Compound	Space group	Method	E_f [eV atom⁻¹]
TiVO4	P2	DFT-PBE	-2.7
CaSrSn2O6	P4/mmm	DFT (LDA)	-2.5